DFT results

compound & space group & theory & average distance d_avg from Ni to the 2 nearest atoms [Å] \\
\hline
orthorhombic TiNi5BSi2 & Amm2, No. 38 & PBEsol & 2.199 \\